First-principles data

the gas-phase dissociative ionization e⁻ + CuF → Cu + F⁺ + 2 e⁻ by PBE0-D3(BJ)//ωB97X-D3(BJ) (remark: not checked against measurements) -> 0 K thermochemical limit for the reaction 21.37 eV
PF3⁻ + Rh(CO) fragmentation channel in DEA to gaseous Rh(CO)(PF3) by CCSD(T)//ωB97X-D3(BJ) (remark: not checked against measurements; some of this molecule's thresholds have a large triples correction) -> 0 K thermochemical limit for the reaction 2.02 eV
loss of Cl⁻ from PtOCl on gas-phase electron attachment to leave neutral PtO by ωB97M-V//ωB97X-D3(BJ) (remark: not checked against measurements; a ground state's spin is unsure; spin-contaminated) -> 0 K thermochemical limit for the reaction -0.25 eV
dissociative (e,2e) reaction of gas-phase IrClBr leading to neutral IrBr and the Cl⁺ ion by CCSD(T)//ωB97X-D3(BJ) (remark: not checked against measurements) -> 0 K thermochemical limit for the reaction 16.82 eV
electron-induced heterolysis Ta(OH)2 → Ta(OH)⁺ + OH⁻ in the gas phase by PBE0-D3(BJ)//ωB97X-D3(BJ) (remark: not checked against measurements; a ground state's spin is unsure) -> 0 K thermochemical limit for the reaction 10.87 eV
loss of O⁻ from HfOF2 on gas-phase electron attachment to leave neutral HfF2 by CCSD(T)//ωB97X-D3(BJ) (remark: not checked against measurements; the spin-orbit correction may lower a closed shell slightly too much) -> 0 K thermochemical limit for the reaction 5.35 eV
gas-phase dissociative ionization e⁻ + GeCl2(OEt) → GeCl2 + OEt⁺ (rearranged) + 2 e⁻ by B2GP-PLYP-D3(BJ)//ωB97X-D3(BJ) (remark: not checked against measurements) -> 0 K thermochemical limit for the reaction 8.05 eV
gas-phase dissociative ionization e⁻ + BMe2(NSi2H6) → BMe(NSi2H6) + CH3⁺ + 2 e⁻ by PBE0-D3(BJ)//ωB97X-D3(BJ) (remark: not checked against measurements) -> 0 K thermochemical limit for the reaction 14.20 eV
gas-phase dissociative ionization e⁻ + InHMe2 → InHMe + CH3⁺ + 2 e⁻ by CCSD(T)//ωB97X-D3(BJ) (remark: not checked against measurements) -> 0 K thermochemical limit for the reaction 12.54 eV
gas-phase dissociative ionization e⁻ + AuMe(C2H4) → AuMe⁺ + C2H4 + 2 e⁻ by r2SCAN-D4//ωB97X-D3(BJ) (remark: not checked against measurements) -> 0 K thermochemical limit for the reaction 10.77 eV
gas-phase dissociative ionization e⁻ + SiH3CH2SiH2Me → CH3SiH2CH2SiH2⁺ (rearranged) + H + 2 e⁻, parent molecule: 1,3-disilabutane by PBE0-D3(BJ)//ωB97X-D3(BJ) (remark: not checked against measurements) -> 0 K thermochemical limit for the reaction 9.96 eV
gas-phase DEA channel MoCl5(NCO) + e⁻ → MoCl5⁻ + NCO by PBE0-D3(BJ)//ωB97X-D3(BJ) (remark: not checked against measurements) -> 0 K thermochemical limit for the reaction -2.43 eV
gas-phase dissociative electron attachment e⁻ + TeMe → Te⁻ + CH3 by B2GP-PLYP-D3(BJ)//ωB97X-D3(BJ) (remark: not checked against measurements) -> 0 K thermochemical limit for the reaction 0.35 eV
loss of F⁻ from SbFBr2 on gas-phase electron attachment to leave neutral SbBr2 by CCSD(T)//ωB97X-D3(BJ) (remark: not checked against measurements) -> 0 K thermochemical limit for the reaction 1.25 eV
gas-phase dissociative ionization e⁻ + RuMe(CO) → Ru(CO)⁺ + CH3 + 2 e⁻ by ωB97M-V//ωB97X-D3(BJ) (remark: not checked against measurements) -> 0 K thermochemical limit for the reaction 9.68 eV
reaction MoCl5(AsH3)(g) + e⁻ → MoCl5⁺(g) + AsH3(g) + 2e⁻ by B2GP-PLYP-D3(BJ)//ωB97X-D3(BJ) (remark: not checked against measurements) -> 0 K thermochemical limit for the reaction 9.50 eV
gas-phase dissociative ionization e⁻ + SiH2(NHtBu) → SiH(NHtBu)⁺ + H + 2 e⁻ by B2GP-PLYP-D3(BJ)//ωB97X-D3(BJ) (remark: not checked against measurements) -> 0 K thermochemical limit for the reaction 9.94 eV
loss of H⁻ from HfH2F on gas-phase electron attachment to leave neutral HfHF by PBE0-D3(BJ)//ωB97X-D3(BJ) (remark: not checked against measurements; a structure keeps a stray imaginary mode) -> 0 K thermochemical limit for the reaction 2.58 eV
loss of F⁻ from WFCl3 on gas-phase electron attachment to leave neutral WCl3 by ωB97M-V//ωB97X-D3(BJ) (remark: not checked against measurements) -> 0 K thermochemical limit for the reaction 1.74 eV
gas-phase dissociative electron attachment e⁻ + GeMeI → GeI + CH3⁻ by r2SCAN-D4//ωB97X-D3(BJ) (remark: not checked against measurements) -> 0 K thermochemical limit for the reaction 2.55 eV
dissociative (e,2e) reaction of gas-phase TaFCl2 leading to neutral TaFCl and the Cl⁺ ion by PBE0-D3(BJ)//ωB97X-D3(BJ) (remark: not checked against measurements; a ground state's spin is unsure) -> 0 K thermochemical limit for the reaction 17.77 eV
the gas-phase dissociative electron attachment e⁻ + AlCl3(NMe3) → AlCl3⁻ + NMe3 by B2GP-PLYP-D3(BJ)//ωB97X-D3(BJ) (remark: not checked against measurements) -> 0 K thermochemical limit for the reaction 0.61 eV
dissociative (e,2e) reaction of gas-phase CHFClI leading to neutral CHFCl and the I⁺ ion by CCSD(T)//ωB97X-D3(BJ) -> 0 K thermochemical limit for the reaction 12.30 eV
gas-phase dissociative ionization e⁻ + BuPO3H2 → CH2CH2P(O)(OH)2⁺ (rearranged) + C2H5 + 2 e⁻, parent molecule: butylphosphonic acid by CCSD(T)//ωB97X-D3(BJ) (remark: not checked against measurements) -> 0 K thermochemical limit for the reaction 11.40 eV